First-principles data

r2SCAN + Boltzmann transport run on L12 AgPt3 (remark: this method missed its lab check) finished: ρ_ph(295 K) = 9.07 μΩ-cm, ρ_ph(373 K) = 11.4 μΩ-cm, ρ_ph(673 K) = 19.6 μΩ-cm
ωB97X-D3(BJ) run on gaseous SiFCl, name: chlorofluorosilylene finished: net atomic charge of silicon in the Hirshfeld scheme = 0.34 e, net atomic charge of fluorine in the Hirshfeld scheme = -0.20 e, net atomic charge of chlorine in the Hirshfeld scheme = -0.14 e